compound	case	functional	arsenic height increase Δh at 13.38 fs [Å]	arsenic height increase Δh at 24.6 fs [Å]	arsenic height increase Δh at 40.1 fs [Å]	arsenic height increase Δh at 58.76 fs [Å]	arsenic height increase Δh at 80.89 fs [Å]	arsenic height increase Δh at 106.05 fs [Å]
pristine (110) facet of In0.5Ga0.5As	recoil ejection of As from the surface, kick along the outward normal to As, 2 As-Ga and 1 As-In bonds to the surface, 0.18 Å below the highest atom, 1.46 nm² cell at 0 K, one trajectory at 7.593 eV recoil	r²SCAN molecular dynamics	0.58	1.02	1.55	2.07	2.57	3.03